{"formula": "4H-SiC", "case": "pair made of a substitutional vanadium impurity at the silicon site and a substitutional magnesium impurity at the silicon site, 4H polytype, charge -2, spin 1/2, on the quasi-cubic site of Si and the quasi-cubic site of Si, about C1 symmetry, nucleus: Si with 4 C at 1.86 to 1.89 Å, 3.07 Å from the atom with the most spin, mean of 2 alike", "xc": "DD-PBE0 on HSE06 geometries", "net spin on the atom (in its Voronoi cell) [electrons]": 0.009}
{"formula": "monoclinic HfO2", "sg": "#14", "case": "pair made of a substitutional tantalum impurity at the hafnium site and a substitutional barium impurity at the hafnium site, charge -2, spin 1/2, about C1 symmetry, nucleus: Ta with 7 O at 1.94 to 2.35 Å, part of the defect and with the most spin", "xc": "PBEsol on HSE06 geometries", "net spin on the atom (in its Voronoi cell) [electrons]": 0.538}
{"formula": "diamond-cubic Ge", "sg": "Fd-3m", "case": "P on Ge's site next to a vacancy of Ge, at the measured lattice, charge -2, spin 1/2, about Cs symmetry, nucleus: Ge with 4 Ge at 2.45 to 2.46 Å, 4.29 Å from the atom with the most spin, mean of 2 alike", "xc": "PBEsol on HSE06 geometries", "remark": "probably depends on the cell's size; sensitive to the k-mesh", "net spin on the atom (in its Voronoi cell) [electrons]": 0.019}
{"formula": "cubic Y2O3", "case": "pair made of a substitutional zirconium impurity at the yttrium site and a substitutional aluminum impurity at the yttrium site, charge 0, spin 1/2, on the Y site with 6 O at a mean 2.28 Å and the Y site with 6 O at a mean 2.28 Å, about C1 symmetry, nucleus: Y with 6 O at 2.26 to 2.34 Å, 3.85 Å from the atom with the most spin", "xc": "DD-PBE0 on HSE06 geometries", "net spin on the atom (in its Voronoi cell) [electrons]": 0.085}
{"formula": "tetragonal rutile SnO2", "case": "pair made of hydrogen in an interstitial position and a substitutional gallium impurity at the tin site, charge +1, spin 1/2, about C1 symmetry, nucleus: Sn with 6 O at 2.02 to 2.18 Å, 2.18 Å from the atom with the most spin", "xc": "PBEsol on HSE06 geometries", "net spin on the atom (in its Voronoi cell) [electrons]": -0.005}
{"formula": "monoclinic ZrO2", "sg": "#14", "case": "pair made of an oxygen vacancy and a substitutional silicon impurity at the zirconium site, charge +1, spin 1/2, on the O site with 3 Zr at a mean 2.09 Å, about C1 symmetry, nucleus: Zr with 6 O at 2.03 to 2.29 Å, with the most spin", "xc": "PBEsol on HSE06 geometries", "remark": "this charge is never the stable one", "net spin on the atom (in its Voronoi cell) [electrons]": 0.311}
{"formula": "diamond cubic Si", "sg": "Fd-3m", "case": "Zn on Si's site next to interstitial Cr, charge -1, spin 5/2, about C3v symmetry, nucleus: Si with 4 Si at 2.36 Å, 4.53 Å from the atom with the most spin, mean of 3 alike", "xc": "DD-PBE0 on HSE06 geometries", "net spin on the atom (in its Voronoi cell) [electrons]": 0.010}
{"formula": "MgO", "case": "pair made of hydrogen in an interstitial position and a substitutional scandium impurity at the magnesium site, charge +1, spin 1/2, about C3v symmetry, nucleus: Sc with 1 H at 1.93 Å and 6 O at 2.11 to 2.13 Å, part of the defect, 1.93 Å from the atom with the most spin", "xc": "r2SCAN on HSE06 geometries", "remark": "this charge is never the stable one", "net spin on the atom (in its Voronoi cell) [electrons]": 0.050}
{"formula": "cubic diamond (C)", "case": "cobalt at a substitutional site, charge -2, spin 3/2, about Td symmetry, nucleus: Co with 4 C at 1.78 Å, part of the defect and with the most spin", "xc": "r2SCAN on HSE06 geometries", "net spin on the atom (in its Voronoi cell) [electrons]": 1.805}
{"formula": "hexagonal La2O3", "case": "substitutional yttrium impurity at the lanthanum site, charge -1, spin 1/2, about Cs symmetry, nucleus: Y with 7 O at 2.22 to 2.95 Å, part of the defect, 5.22 Å from the atom with the most spin", "xc": "HSE06", "remark": "the defect's images may have set the spin's place", "net spin on the atom (in its Voronoi cell) [electrons]": 0.062, "net s spin on the atom (in its PAW sphere) [electrons]": 0.001, "net p spin on the atom (in its PAW sphere) [electrons]": 0.006, "net d spin on the atom (in its PAW sphere) [electrons]": 0.042, "net f spin on the atom (in its PAW sphere) [electrons]": 0.002}
{"formula": "zinc-blende SiGe", "case": "substitutional rhenium impurity at the silicon site, an ordered alloy, charge +1, spin 1, about Td symmetry, nucleus: Si with 4 Ge at 2.40 Å, 7.85 Å from the atom with the most spin, mean of 12 alike", "xc": "PBEsol on HSE06 geometries", "remark": "another electronic state than HSE06's; not a gapped ground state in this method", "net spin on the atom (in its Voronoi cell) [electrons]": 0.005}
{"formula": "GaP", "case": "substitutional titanium impurity at the gallium site, charge 0, spin 1/2, about D2 symmetry, nucleus: P with 4 Ga at 2.35 to 2.36 Å, 5.97 Å from the atom with the most spin, mean of 4 alike", "xc": "PBEsol on HSE06 geometries", "remark": "another electronic state than HSE06's", "net spin on the atom (in its Voronoi cell) [electrons]": 0.003}
{"formula": "tetragonal TiSrO3", "case": "substitutional technetium impurity at the titanium site, charge +2, spin 1/2, about C1 symmetry, nucleus: Tc with 6 O at 1.82 to 1.98 Å, part of the defect and with the most spin", "xc": "r2SCAN on HSE06 geometries", "remark": "some of the distortion may be the host's own", "net spin on the atom (in its Voronoi cell) [electrons]": 0.681}
{"formula": "InP", "case": "hydrogen in an interstitial position, charge 0, spin 1/2, about C3v symmetry, nucleus: P with 1 H at 1.46 Å and 3 In at 2.57 Å, 3.02 Å from the atom with the most spin", "xc": "r2SCAN on HSE06 geometries", "remark": "this charge is never the stable one", "net spin on the atom (in its Voronoi cell) [electrons]": 0.081}
{"formula": "ZrHfO4", "sg": "#7", "case": "pair made of a substitutional scandium impurity at the hafnium site and a substitutional aluminum impurity at the hafnium site, polar orthorhombic phase, Hf and Zr in alternate (001) planes, charge -1, spin 1/2, about C1 symmetry, nucleus: Hf with 7 O at 2.05 to 2.25 Å, 3.65 Å from the atom with the most spin", "xc": "PBEsol on HSE06 geometries", "remark": "this charge is never the stable one", "net spin on the atom (in its Voronoi cell) [electrons]": 0.000}
{"formula": "zircon-type HfSiO4", "case": "pair made of silicon on the hafnium site and silicon on the hafnium site, charge +1, spin 1/2, about C1 symmetry, nucleus: Hf with 8 O at 2.11 to 2.28 Å, 4.55 Å from the atom with the most spin", "xc": "r2SCAN on HSE06 geometries", "net spin on the atom (in its Voronoi cell) [electrons]": -0.001}
{"formula": "anatase TiO2", "case": "pair made of a substitutional yttrium impurity at the titanium site and a substitutional fluorine impurity at the oxygen site, charge +1, spin 1/2, about C2v symmetry, nucleus: Y with 5 O at 2.14 to 2.33 Å and 1 F at 2.22 Å, part of the defect, 2.33 Å from the atom with the most spin", "xc": "HSE06", "remark": "a lower, rearranged state exists", "net spin on the atom (in its Voronoi cell) [electrons]": -0.002, "net s spin on the atom (in its PAW sphere) [electrons]": -0.001, "net p spin on the atom (in its PAW sphere) [electrons]": -0.002, "net d spin on the atom (in its PAW sphere) [electrons]": -0.004}